Computed values

PBEsol run on CdSn3Te4 in P4/mmm, (110) surface, 6.2 Å film finished: vacuum work function = 4.10 eV